formula & space group & system & method & smallest-magnitude principal value of the ¹⁷O hyperfine tensor [MHz] & ¹⁷O HFC principal value Aii (second largest in magnitude) [MHz] & largest-magnitude principal value of the ¹⁷O hyperfine tensor [MHz] & core-polarisation term of the isotropic ¹⁷O HFCC [MHz] \\
\hline
baddeleyite-type hafnium dioxide & - & Cr dopant on a Hf site (Cr_{Hf}), charge -1, spin 3/2, about C1 symmetry, nucleus: O with 3 Hf at 2.07 to 2.12 Å, 2.75 Å from the atom with the most spin & hybrid DFT (HSE06) & -2.05 & -2.12 & -5.34 & 0.50 \\
quartz (silicon dioxide) & P3_221 & Al–C complex (Al_{Si}–C_{Si}), charge +1, spin 1, about C1 symmetry, nucleus: O with 1 Si at 1.68 Å and 1 Al at 1.81 Å, 4.07 Å from the atom with the most spin & hybrid DFT (HSE06) & 32.5 & 33.0 & -132 & 45.8 \\